First-principles data

Si: the Si(001) surface with 2 Sn and 2 H added, structure 32de52 was studied in PBEsol, where its energy from the start equals -0.68 eV.
HfO2: monoclinic HfO2 with 1 C and 4 H added, in charge state +2, structure a6df62 was studied in PBEsol, where its energy from the start equals -0.64 eV.
Within PBEsol, Al2O3: the α-Al2O3(0001) surface with 2 F, 2 O and 2 H added, structure ceea28 is found to have an energy from the start of -0.54 eV.
Within PBEsol, SiC: 4H-SiC with 2 Cl and 1 H added, in charge state +2, structure 39a844 is found to have an energy from the start of -1.03 eV.
InSe: monolayer InSe with 3 S added and 1 Se removed, structure 2ef9c7 was studied in r²SCAN, where its energy from the start equals -2.62 eV.
Within PBEsol, MgO: MgO with 2 B, 1 C and 1 O added, and 2 Mg removed, in charge state +1, structure 8bc9db is found to have an energy from the start of -0.89 eV.
MoS2: monolayer MoS2 with 2 Ni and 1 Re added, and 1 Mo and 1 S removed, structure beb0ce was studied in PBEsol, where its energy from the start equals 0.17 eV.
the defect complex in AlN formed by adding 1 C, 1 Sc and 3 H and removing 1 Al (structure 508078) was studied in PBEsol, where its energy from the start equals -0.54 eV.
C: diamond with 1 N, 2 Si and 1 H added, and 4 C removed, in charge state −1, structure 19d8cb was studied in PBEsol, where its energy from the start equals 0.11 eV.
Within r²SCAN, GaN: GaN with 4 H added, structure 7e2d38 is found to have an energy from the start of -4.80 eV.
Ru: the Ru(0001) surface with 1 C, 1 Ru and 3 H added, structure 184bef was studied in r²SCAN, where its energy from the start equals -0.09 eV.
Ge: the Ge(001) surface with 3 O and 1 P added, structure e036f2 was studied in PBEsol, where its energy from the start equals 0.43 eV.